Task: estimate the r2SCAN on r2SCAN+rVV10 geometries result for a surface O atom (bonded to H and 2 La; accepting an H bond from O; 0.1 Å below the adsorbate-free surface's top heavy atom) beside reacted SiH2I2 (split into H2ISi (on O) and I (on La)) on hydroxylated hexagonal La2O3(0001), with 10.0 OH per nm² (coverage 0.83 per nm²) (remark: one of several forms of this termination; the surface is metastable, as it has a lower form; other products may be lower; a little less sure, as it converged slowly).
Answer: Bader charge of O (with the core hole, counting its charge) -0.82 e

Task: estimate the HSE06 on r2SCAN geometries result for the recoil ejection of SiH from the surface of hydrogen-terminated silicon (111) surface with one H on each topmost atom (kick 50° from the outward normal at a random open azimuth to the group SiH as a whole, which has 3 Si-Si bonds to the surface and whose Si lies 1.50 Å below the highest atom, 1.15 nm² cell at 0 K) (remark: the same calculation in r2SCAN missed its lab check on differences between elements' cohesive energies).
Answer: frozen-atom removal energy (to take neutral SiH far away with every atom frozen) 7.10 eV

Task: estimate the r2SCAN+rVV10//rev-vdW-DF2 result for the dissociation of adsorbed SiH$_{3}$Cl into adsorbed SiH$_{2}$Cl and H on the Si-terminated C54-TiSi$_{2}$(111) surface precovered with 1.7 C$_{6}$H$_{6}$/nm² (1.82 nm² cell) (remark: the same calculation in rev-vdW-DF2 missed its lab check on clean surfaces' barriers; a pose with a barely broken bond is lower; an adsorbed state may be short-lived).
Answer: activation barrier from the adsorbed reactant 0.06 eV

Task: estimate the r2SCAN+rVV10 result for Ti(NMe2)4 adsorbed on GaN(0001), with NH2 on three in four of the top Ga atoms and NH3 on the rest (coverage 0.95 per nm², intact) (remark: the slab has an unscreened polarization field).
Answer: shortest nonbonded distance from adsorbate H to surface H 2.17 Å and largest change in Ti-N bond length on adsorption 0.025 Å

Q: What does PBEsol on r2SCAN geometries give for migration of the Os interstitial in Ta$_{4}$N$_{3}$ in I4/mmm, no. 139 (vacancy-ordered rock-salt structure) (remark: not checked against measurements)?
A: The migration barrier (within the (001) plane) is 3.14 eV, the upper bound on the migration barrier (in all three dimensions) is 3.92 eV and the solution energy at the highest saddle (against bulk Os) is 10.18 eV.

Q: What does B2GP-PLYP-D3(BJ)//ωB97X-D3(BJ) give for the gas-phase dissociative electron attachment e⁻ + WCl5(NHtBu) → WCl5 + NHtBu⁻ (remark: not checked against measurements)?
A: The thermochemical threshold energy at 0 K is 1.82 eV.

Q: What does RPBE//rev-vdW-DF2 give for the surface reaction SiCH2CHCH2_ads → CH2CHCH2_ads + Si_ads on CoSi2(110) terminated by both Co and Si atoms (remark: not checked against measurements)?
A: The reaction energy (each species adsorbed separately) is 0.32 eV.

Task: estimate the PBE0-D3(BJ)//ωB97X-D3(BJ) result for the gas-phase protolysis RuCl4 + CH3CH(CH3)OH → Ru(CH3CH(CH3)O)Cl3 + HCl (remark: the same calculation in ωB97M-V missed its lab check on transition metals' reaction enthalpies; a ground state's spin is unsure).
Answer: reaction enthalpy at 298 K 13.2 kJ/mol

Q: What does PBEsol ΔSCF on r2SCAN geometries give for the Se$_{C}$ defect in 4H-silicon carbide (4H polytype, charge 0, on the C site with 4 Si at 1.88 to 1.90 Å, atom: Se with 4 Si at 2.24 to 2.47 Å, part of the defect) (remark: such values missed their lab check, which had only other elements)?
A: The core-level Se 3d binding-energy shift (relative to Se on C's site at charge +2) is -1.27 eV.

Q: What does r²SCAN give for one excess Sc atom in methyl-terminated silicate glass (SiCOH) having 2 methyl groups per 3 Si atoms (mean over cells' lowest sites) (remark: not checked against measurements; the glass is a bond-switching model)?
A: The transition level above valence band (+2/+1) is 1.94 eV and the transition level above valence band (+1/0) is 4.54 eV.

Task: estimate the r²SCAN result for an H atom (neighbours Ga at 1.58 Å (which has 3 O), Zn at 2.02 Å (3 O), Zn at 2.15 Å (4 O); nearest O at 2.37 and 2.72 Å) at an O vacancy holding one H (charge -1; as H on metal; the missing O was bonded to 1 Ga and 3 Zn; nearest metals Ga at 1.8 Å, Zn at 2.0 Å, Zn at 2.0 Å, Zn at 2.6 Å and In at 3.3 Å) in amorphous In-Ga-Zn-O (In:Ga:Zn = 1:3:6) (remark: such values missed their lab check, which had only other elements; a learned potential made the glass; it may ionize in a larger cell; metals trap two of the electrons, and in HSE06 such forms are almost never as stable as charge +1).
Answer: quadrupole coupling C_Q of ²H 0.073 MHz and field-gradient asymmetry η 0.27

Q: What does DD-RSH-CAM give for the Au$_{i}$ defect in GeAsSe in Pnna, no. 52?
A: The distance from the Au atom to its nearest neighbour, As (charge +1) is 2.49 Å and the distance from the Au atom to its nearest neighbour, Se (charge -1) is 2.42 Å.